Computed values

1. In3GaSeS3 (Pm), (001) plane strained biaxially by -2%: r²SCAN lowest q = 0 optical phonon frequency ν_opt (minus sign if imaginary) 44.77 cm⁻¹
2. TiMnMo (Imma): PET-OMat-S (machine-learned potential) bulk modulus B0 189 GPa
3. Al2Te5 (I4/m): PBEsol+D3(BJ)-ATM relative permittivity εr (electronic contribution, averaged over directions) 16.38, n∞ (orientational average) 4.047
4. TiTa4 (R-3m), (0001) plane strained biaxially by -3.6%: HISS computed bandgap 0.00 eV